ZnCdSb2P2 (No. 6), 1/1 superlattice; PBEsol; bulk modulus B_0 64 GPa
Sc2MnFeCoAl (P2/m), 2 + 2 superlattice; PET-OMat-S (machine-learned potential); bulk modulus B_0 85 GPa
AgHgAlGaO4 (No. 187), 2/2 superlattice; SevenNet-l3i5 (machine-learned potential); bulk modulus B_0 128 GPa
IrIn2Sn2 (No. 41), 1/1 superlattice; PET-MAD-S 1.6 (machine-learned potential); bulk modulus B_0 78 GPa
ordered Mg0.75Zn0.25Se (No. 215); PET-MAD-S 1.6 (machine-learned potential); bulk modulus B_0 51 GPa
Ag4PtAu (No. 164), 1/1 superlattice; EAM (force field); bulk modulus B_0 128 GPa
La2NiCuAs2 (No. 187); SevenNet-l3i5 (machine-learned potential); bulk modulus B_0 83 GPa
B2 NiMn (No. 221); PET-OMat-S (machine-learned potential); bulk modulus B_0 162 GPa
YPtSiGe (C2/m), 2 + 2 superlattice; PET-OMAD-S (machine-learned potential); bulk modulus B_0 118 GPa
Zr2PdAuGa2 (No. 187), 1/1 superlattice; PET-OMAD-S (machine-learned potential); bulk modulus B_0 126 GPa
IrRhSi2 (No. 31), 2/2 superlattice; PET-OMat-S (machine-learned potential); bulk modulus B_0 201 GPa
TaSbRh6 (P4/mmm), 1 + 1 superlattice; HSE06; bulk modulus B_0 262 GPa